| Formula | Symmetry | Case | Theory | Remark | Result |
|---|---|---|---|---|---|
| VIrRh4 | Cmmm, #65 | - | r2SCAN | - | Debye temperature Θ_D from the average sound velocity 491.5 K |
| Pd2AsTe(11-20) | P-6m2, #187 | 4.0 Å thick film | HSE06 | doubtful: it includes the strain energy of another functional's geometry | surface formation energy 0.40 J/m² |
| La3Y5Ge3Se5 | Cm, #8 | - | BEEF-vdW | doubtful: it includes the strain energy of another functional's geometry | ΔE_f -1.51 eV atom⁻¹ |
| Mg2Y | I41/amd, #141 | substitutional Lu on the Y site (LuY), on 1 of 8 sublattice sites | r2SCAN+SOC | doubtful: it includes the strain energy of another functional's geometry | substitutional energy 0.15 eV |